First-principles data

According to r²SCAN+rVV10, the reaction F* + H* → HF(g) (recombinative desorption) at neighbouring atoms of two dimers in one row (Si-F and Si-H) on clean Si(001)-(2×1) apart from the reaction site (periodic surface cell, 2.36 nm²) has a zero-point correction to the activation barrier of -0.07 eV and a change in the reaction energy on including ZPE, with the products fully separated of -0.05 eV.

At the r²SCAN+rVV10 level, the etch step (*O)SiF3 + HF(g) + HF(g) → *OH + HF(g) + SiF4(g) (HF breaking the last Si-O back bond, with a second HF as the proton's relay; once the site has reacted with 2 HF) on amorphous SiO₂ with a surface OH concentration of 4.1 × 10¹⁴ cm⁻² (Si site with initial d(Si–F) = 1.57, 1.57, 1.57 Å and d(Si–O) = 1.59 Å, 1.45 nm² supercell) (remark: one patch of a glass that a learned potential made; one site of one small amorphous model; the surface is metastable, as it has a lower form) shows a zero-point energy correction to the activation barrier, relative to the adsorbed state of -0.08 eV, a zero-point energy correction to the transition-state energy, relative to the separated reactants of 0.07 eV, a ZPE correction to ΔE_coads of both molecules before reaction of 0.15 eV and a ZPE(separated products) − ZPE(separated reactants) of 0.06 eV.

According to r²SCAN+rVV10, the etch step (*Ge)2(*SiH)GeH + HCl(g) → (*Ge)2(*SiH)GeCl + H2(g) (HCl replacing H) on Si0.5Ge0.5(100)-(2×1), with one H on each dimer atom (1.22 nm² cell) (remark: one random arrangement of the alloy) has a zero-point energy correction to the activation barrier, relative to the adsorbed state of -0.03 eV, a zero-point energy correction to the transition-state energy, relative to the separated reactants of 0.00 eV, a ZPE contribution to the adsorption energy of the unreacted adsorbed state of 0.03 eV and a ZPE(separated products) − ZPE(separated reactants) of -0.08 eV.

According to r²SCAN+rVV10, the reaction O-H* + O-HfBr3* → (O)2HfBr2* + HBr (later ligand exchange; following O-H* + HfBr4 → O-HfBr3* + HBr; the grafted Hf is bonded to two O and one OH of the surface) on hydroxylated monoclinic-phase HfO₂ (1̄11), OH site density 2.3 per nm² terminal plus 2.3 per nm² bridging (periodic surface cell, 1.31 nm²) (remark: other bonds change too; the saddle may be that of another motion) has a zero-point correction to the activation barrier of -0.10 eV.

At the r²SCAN+rVV10 level, the reaction H2S(g) → SH* + H* (dissociative adsorption) at two bonded surface atoms (bare Ge and bare Ge) on otherwise H-covered Ge(110) (1.36 nm² cell) shows a ΔZPE‡ (transition state minus adsorbed state) of -0.09 eV, a zero-point energy correction to the transition-state energy relative to the separated reactants of -0.02 eV, a change in the pre-reaction adsorption energy on including ZPE of 0.07 eV and a change in zero-point energy from the separated reactants to the product of 0.05 eV.

According to r²SCAN+rVV10, the reaction Sn (second layer) + Si (top layer) → Sn (top layer) + Si (second layer) (direct exchange between the top two layers; the two bonded atoms swap places directly, with no adatom or vacancy to help) on Cl-terminated Si(001)-(2×1) (periodic surface cell, 2.36 nm²) has a zero-point correction to the activation barrier of -0.04 eV and a ΔZPE of reaction of -0.01 eV.

At the r²SCAN+rVV10 level, the reaction O-SiMe3* + H2O → O-H* + SiMe3(OH) (inhibitor's displacement; following O-H* + SiMe3(NMe2) → O-SiMe3* + HNMe2; the grafted Si is bonded to one O of the surface) on hydroxylated α-Al₂O₃(0001) with 15.3 bridging OH/nm² (periodic surface cell, 1.37 nm²) (remark: other bonds change too; the saddle covers only part of the step) shows a ΔZPE‡ (transition state minus adsorbed state) of -0.06 eV and a zero-point energy correction to the transition-state energy relative to the separated reactants of 0.04 eV.

At the r²SCAN+rVV10 level, the etch step *PtF2 + *F → PtF3(g) (the Pt is an adatom, and takes F from the terrace) on Pt(111) with 3.7 F per nm² on its terrace (1.07 nm² cell) (remark: its electronic state is in doubt) shows a zero-point correction to the activation barrier of -0.02 eV.

According to r²SCAN+rVV10, the reaction Cl* + H* → HCl(g) (recombinative desorption) at the two atoms of one dimer (Si-Cl and Si-H) on Si(001)-(2×1) with H on the surrounding sites and one subsurface P atom right under the reaction site (periodic surface cell, 2.36 nm²) has a zero-point correction to the activation barrier of -0.12 eV and a change in the reaction energy on including ZPE, with the products fully separated of -0.08 eV.

At the r²SCAN+rVV10 level, the reaction O-H* + GaCl3 → O-GaCl2* + HCl (first ligand exchange) on hydroxylated wurtzite ZnO(0001) (5.6 bridging OH nm⁻²) (periodic surface cell, 1.08 nm²) (remark: the polar slab has an unscreened field; the saddle may be that of another motion) shows a zero-point correction to the activation barrier (from an intermediate) of -0.14 eV and a zero-point energy correction to the transition-state energy relative to the separated reactants of -0.06 eV.

According to r²SCAN+rVV10, the reaction N-H* + TiCl4 → N-TiCl3* + HCl (first ligand exchange) on AlN(101̄0) with NH₂ on every surface Al and H on every surface N, one per atom (periodic surface cell, 0.93 nm²) (remark: other bonds change too) has a ΔZPE‡ (transition state minus adsorbed state) of -0.10 eV, a zero-point energy correction to the transition-state energy relative to the separated reactants of -0.06 eV and a ZPE contribution to the overall reaction energy, with reactants and products both at infinite separation of -0.10 eV.